First-principles data

crystal & symmetry & method & volume [Å³/atom] \\
\hline
Pb2ZnSe2Te & Immm, orthorhombic & MACE-MPA-0 (machine-learned potential) & 27.9 \\